Computed values

B19 WIr (Pmma) was studied in RPBE + Boltzmann transport (remark: the same calculation in r2SCAN missed its lab check), where its phonon-limited electrical resistivity along a at 373 K equals 15.2 μΩ cm, its electrical resistivity due to phonon scattering at 373 K, current along b equals 15.0 μΩ cm, its phonon-limited electrical resistivity along c at 373 K equals 15.6 μΩ cm and its ρph,avg at 373 K (average over directions) equals 15.3 μΩ cm.

CrB-type HfAl (Cmcm) was studied in PBEsol + Boltzmann transport (remark: the same calculation in r2SCAN missed its lab check), where its phonon-limited electrical resistivity along a at 373 K equals 20.8 μΩ cm, its electrical resistivity due to phonon scattering at 373 K, current along b equals 61.9 μΩ cm, its phonon-limited electrical resistivity along c at 373 K equals 49.6 μΩ cm and its ρph,avg at 373 K (average over directions) equals 35.5 μΩ cm.

LaOs2Si2 (I4/mmm) was studied in PBEsol + Boltzmann transport (remark: the same calculation in r2SCAN missed its lab check), where its phonon-limited electrical resistivity along a at 373 K equals 31.1 μΩ cm, its phonon-limited electrical resistivity along c at 373 K equals 13.6 μΩ cm and its ρph,avg at 373 K (average over directions) equals 21.7 μΩ cm.

Within PBEsol + Boltzmann transport, trigonal Cu2Al3 (P-3m1) (remark: the same calculation in r2SCAN missed its lab check) is found to have a phonon-limited electrical resistivity along a at 373 K of 8.83 μΩ cm, a phonon-limited electrical resistivity along c at 373 K of 11.0 μΩ cm and a ρph,avg at 373 K (average over directions) of 9.45 μΩ cm.

Within RPBE + Boltzmann transport, titanium silicocarbide MAX phase (remark: the same calculation in r2SCAN missed its lab check) is found to have a phonon-limited electrical resistivity along a at 373 K of 23.3 μΩ cm, a phonon-limited electrical resistivity along c at 373 K of 31.1 μΩ cm and a ρph,avg at 373 K (average over directions) of 25.4 μΩ cm.

Within RPBE + Boltzmann transport, orthorhombic Mo2CoB2 (Immm) (remark: the same calculation in r2SCAN missed its lab check) is found to have a phonon-limited electrical resistivity along a at 373 K of 29.0 μΩ cm, an electrical resistivity due to phonon scattering at 373 K, current along b of 22.5 μΩ cm, a phonon-limited electrical resistivity along c at 373 K of 37.8 μΩ cm and a ρph,avg at 373 K (average over directions) of 28.5 μΩ cm.

Sc2RuIn (P4/mmm) was studied in RPBE + Boltzmann transport (remark: the same calculation in r2SCAN missed its lab check), where its phonon-limited electrical resistivity along a at 373 K equals 24.4 μΩ cm, its phonon-limited electrical resistivity along c at 373 K equals 12.5 μΩ cm and its ρph,avg at 373 K (average over directions) equals 18.5 μΩ cm.

D022 VNi3 (I4/mmm) was studied in RPBE + Boltzmann transport (remark: the same calculation in r2SCAN missed its lab check), where its phonon-limited electrical resistivity along a at 373 K equals 20.7 μΩ cm, its phonon-limited electrical resistivity along c at 373 K equals 20.3 μΩ cm and its ρph,avg at 373 K (average over directions) equals 20.6 μΩ cm.

Ni2B (I4/mcm) was studied in PBEsol + Boltzmann transport (remark: the same calculation in r2SCAN missed its lab check), where its phonon-limited electrical resistivity along a at 373 K equals 12.6 μΩ cm, its phonon-limited electrical resistivity along c at 373 K equals 8.01 μΩ cm and its ρph,avg at 373 K (average over directions) equals 10.6 μΩ cm.

B19 MoPt was studied in r2SCAN with spin–orbit coupling + Boltzmann transport (remark: the same calculation in r2SCAN missed its lab check), where its phonon-limited electrical resistivity along a at 373 K equals 23.4 μΩ cm, its electrical resistivity due to phonon scattering at 373 K, current along b equals 19.8 μΩ cm, its phonon-limited electrical resistivity along c at 373 K equals 50.1 μΩ cm and its ρph,avg at 373 K (average over directions) equals 26.5 μΩ cm.

Pt5AgSi (P4/mmm) was studied in PBEsol + Boltzmann transport (remark: the same calculation in r2SCAN missed its lab check), where its phonon-limited electrical resistivity along a at 373 K equals 14.8 μΩ cm, its phonon-limited electrical resistivity along c at 373 K equals 19.0 μΩ cm and its ρph,avg at 373 K (average over directions) equals 16.0 μΩ cm.

Within r2SCAN + Boltzmann transport, W5Si3 (I4/mcm) (remark: this method missed its lab check; the mean free path is too short for Boltzmann transport to be reliable) is found to have a phonon-limited electrical resistivity along a at 373 K of 57.6 μΩ cm, a phonon-limited electrical resistivity along c at 373 K of 69.9 μΩ cm and a ρph,avg at 373 K (average over directions) of 61.2 μΩ cm.

Within RPBE + Boltzmann transport, D022 titanium trialuminide (TiAl3 prototype, Pearson symbol tI8) (remark: the same calculation in r2SCAN missed its lab check) is found to have a phonon-limited electrical resistivity along a at 373 K of 14.0 μΩ cm, a phonon-limited electrical resistivity along c at 373 K of 15.1 μΩ cm and a ρph,avg at 373 K (average over directions) of 14.3 μΩ cm.

L10 PtZn (P4/mmm) was studied in RPBE + Boltzmann transport (remark: the same calculation in r2SCAN missed its lab check), where its phonon-limited electrical resistivity along a at 373 K equals 5.35 μΩ cm, its phonon-limited electrical resistivity along c at 373 K equals 3.42 μΩ cm and its ρph,avg at 373 K (average over directions) equals 4.50 μΩ cm.

Al5W (P6322) was studied in r2SCAN + Boltzmann transport (remark: this method missed its lab check), where its phonon-limited electrical resistivity along a at 373 K equals 12.8 μΩ cm, its phonon-limited electrical resistivity along c at 373 K equals 18.3 μΩ cm and its ρph,avg at 373 K (average over directions) equals 14.2 μΩ cm.

CrB-type scandium monosilicide was studied in r2SCAN + Boltzmann transport (remark: this method missed its lab check), where its phonon-limited electrical resistivity along a at 373 K equals 62.0 μΩ cm, its electrical resistivity due to phonon scattering at 373 K, current along b equals 39.3 μΩ cm, its phonon-limited electrical resistivity along c at 373 K equals 11.5 μΩ cm and its ρph,avg at 373 K (average over directions) equals 23.4 μΩ cm.

LaPd (Cmcm) was studied in PBEsol + Boltzmann transport (remark: the same calculation in r2SCAN missed its lab check), where its phonon-limited electrical resistivity along a at 373 K equals 26.8 μΩ cm, its electrical resistivity due to phonon scattering at 373 K, current along b equals 33.5 μΩ cm, its phonon-limited electrical resistivity along c at 373 K equals 20.1 μΩ cm and its ρph,avg at 373 K (average over directions) equals 25.7 μΩ cm.

Within r2SCAN + Boltzmann transport, alpha-yttrium dicarbide (remark: this method missed its lab check) is found to have a phonon-limited electrical resistivity along a at 373 K of 23.9 μΩ cm, a phonon-limited electrical resistivity along c at 373 K of 12.9 μΩ cm and a ρph,avg at 373 K (average over directions) of 18.6 μΩ cm.

orthorhombic Ni5Al3 (Cmmm) (axes labelled so that a is shorter than b) was studied in PBEsol + Boltzmann transport (remark: the same calculation in r2SCAN missed its lab check), where its phonon-limited electrical resistivity along a at 373 K equals 15.0 μΩ cm, its electrical resistivity due to phonon scattering at 373 K, current along b equals 23.6 μΩ cm, its phonon-limited electrical resistivity along c at 373 K equals 14.6 μΩ cm and its ρph,avg at 373 K (average over directions) equals 16.9 μΩ cm.

Within r2SCAN + Boltzmann transport, hexagonal LuNi4B (P6/mmm) (remark: this method missed its lab check) is found to have a phonon-limited electrical resistivity along a at 373 K of 34.2 μΩ cm, a phonon-limited electrical resistivity along c at 373 K of 13.1 μΩ cm and a ρph,avg at 373 K (average over directions) of 22.3 μΩ cm.

Within RPBE + Boltzmann transport, CrB-type vanadium monoboride (Cmcm) (remark: the same calculation in r2SCAN missed its lab check) is found to have a phonon-limited electrical resistivity along a at 373 K of 19.3 μΩ cm, an electrical resistivity due to phonon scattering at 373 K, current along b of 12.7 μΩ cm, a phonon-limited electrical resistivity along c at 373 K of 12.9 μΩ cm and a ρph,avg at 373 K (average over directions) of 14.4 μΩ cm.

Within RPBE + Boltzmann transport, AuCd-type MoIr (remark: the same calculation in r2SCAN missed its lab check; the phonons aren't converged) is found to have a phonon-limited electrical resistivity along a at 373 K of 14.7 μΩ cm, an electrical resistivity due to phonon scattering at 373 K, current along b of 15.0 μΩ cm, a phonon-limited electrical resistivity along c at 373 K of 15.4 μΩ cm and a ρph,avg at 373 K (average over directions) of 15.0 μΩ cm.

Within r2SCAN with spin–orbit coupling + Boltzmann transport, Nb3Be2 (P4/mbm) (remark: the same calculation in r2SCAN missed its lab check; the mean free path is too short for Boltzmann transport to be reliable) is found to have a phonon-limited electrical resistivity along a at 373 K of 65.0 μΩ cm, a phonon-limited electrical resistivity along c at 373 K of 38.0 μΩ cm and a ρph,avg at 373 K (average over directions) of 52.5 μΩ cm.

tetragonal ScCu2Si2 (I4/mmm) was studied in RPBE + Boltzmann transport (remark: the same calculation in r2SCAN missed its lab check), where its phonon-limited electrical resistivity along a at 373 K equals 13.6 μΩ cm, its phonon-limited electrical resistivity along c at 373 K equals 15.6 μΩ cm and its ρph,avg at 373 K (average over directions) equals 14.2 μΩ cm.

tetragonal HfCo2Si2 (I4/mmm) was studied in RPBE + Boltzmann transport (remark: the same calculation in r2SCAN missed its lab check), where its phonon-limited electrical resistivity along a at 373 K equals 27.6 μΩ cm, its phonon-limited electrical resistivity along c at 373 K equals 11.2 μΩ cm and its ρph,avg at 373 K (average over directions) equals 18.5 μΩ cm.

Within RPBE + Boltzmann transport, hexagonal Au2InGa2 (P6_3/mmc) (remark: the same calculation in r2SCAN missed its lab check) is found to have a phonon-limited electrical resistivity along a at 373 K of 19.6 μΩ cm, a phonon-limited electrical resistivity along c at 373 K of 35.5 μΩ cm and a ρph,avg at 373 K (average over directions) of 23.0 μΩ cm.

Within PBEsol + Boltzmann transport, tetragonal YNi2Si2 (I4/mmm) (remark: the same calculation in r2SCAN missed its lab check) is found to have a phonon-limited electrical resistivity along a at 373 K of 26.1 μΩ cm, a phonon-limited electrical resistivity along c at 373 K of 14.6 μΩ cm and a ρph,avg at 373 K (average over directions) of 20.7 μΩ cm.

tetragonal YPd2Si2 (I4/mmm) was studied in PBEsol + Boltzmann transport (remark: the same calculation in r2SCAN missed its lab check), where its phonon-limited electrical resistivity along a at 373 K equals 27.9 μΩ cm, its phonon-limited electrical resistivity along c at 373 K equals 11.7 μΩ cm and its ρph,avg at 373 K (average over directions) equals 19.1 μΩ cm.

Within PBEsol + Boltzmann transport, tetragonal Pd5ZnP (P4/mmm) (remark: the same calculation in r2SCAN missed its lab check) is found to have a phonon-limited electrical resistivity along a at 373 K of 18.9 μΩ cm, a phonon-limited electrical resistivity along c at 373 K of 14.8 μΩ cm and a ρph,avg at 373 K (average over directions) of 17.3 μΩ cm.

Within PBEsol + Boltzmann transport, NiAs-type PtBi (P63/mmc) (remark: the same calculation in r2SCAN missed its lab check) is found to have a phonon-limited electrical resistivity along a at 373 K of 12.2 μΩ cm, a phonon-limited electrical resistivity along c at 373 K of 18.2 μΩ cm and a ρph,avg at 373 K (average over directions) of 13.7 μΩ cm.

o-ScRuSi was studied in RPBE + Boltzmann transport (remark: the same calculation in r2SCAN missed its lab check; the mean free path is too short for Boltzmann transport to be reliable), where its phonon-limited electrical resistivity along a at 373 K equals 175 μΩ cm, its electrical resistivity due to phonon scattering at 373 K, current along b equals 59.9 μΩ cm, its phonon-limited electrical resistivity along c at 373 K equals 98.0 μΩ cm and its ρph,avg at 373 K (average over directions) equals 92.0 μΩ cm.

Within r2SCAN + Boltzmann transport, tetragonal Os2Al3 (I4/mmm) (remark: this method missed its lab check) is found to have a phonon-limited electrical resistivity along a at 373 K of 13.0 μΩ cm, a phonon-limited electrical resistivity along c at 373 K of 53.3 μΩ cm and a ρph,avg at 373 K (average over directions) of 17.3 μΩ cm.